At the HSE level, Cl_O in low-density a-InGaZnO₄ (5.24 g/cm³) (mean over sites) (remark: a learned potential made the glass; not checked against measurements) shows a Fermi level, counted upwards from the conduction band minimum, at which the ion takes two electrons and parts into a neutral O vacancy and a distant ion (charge +1) of 0.41 eV.